Calculated properties

r²SCAN predicts that In₃BiTe₄ [I4/mmm] has a formation enthalpy of -0.3 eV/atom.

GGA-PBEsol predicts that AgZnAlS₃ [Cm] has a bulk modulus B of 75 GPa.

MACE-MPA-0 (machine-learned potential) predicts that NiSnTe2 [R-3m] has a second-order elastic constant C44 of 46.59 GPa, a ν_H of 0.303, a longitudinal wave velocity of the polycrystalline aggregate of 3.578 km s⁻¹, a transverse sound velocity v_t of the polycrystalline aggregate of 1.902 km s⁻¹ and a Debye temperature (elastic) of 218.5 K.

GGA-PBEsol predicts that K₃ClBr₂ [P3̄m1] (at 1.5 gigapascals) has a static dielectric constant κ of 5.

r²SCAN predicts that LiInP [P-3m1] has a formation enthalpy of -0.6 eV/atom.

r²SCAN gives Mg₂CdZn₃O₆ [P3m1] a volume of 10 Å³ per atom.

HSE gives LaO2 [Immm] a computed smallest valence-to-conduction band gap at the same k-point of 4.582 eV.

r2SCAN+D3(BJ) gives Hf₅ScRu₄Ga₂ [I4/mmm] a density of states within about 0.4 eV of the Fermi energy of 0.461 states/eV per atom and an enthalpy of mixing ΔH_mix from the P4/mmm end members Sc₃Ru₂Ga and Hf₃Ru₂Ga of -18.46 meV/atom.